[LDA] HfSe6Zr (Pm, no. 6): DOS near EF (about ±0.2 eV) = 0.160 states/eV per atom
[r²SCAN] O6Si2SnZn (C2/c, no. 15): computed Eg (direct) = 3.680 eV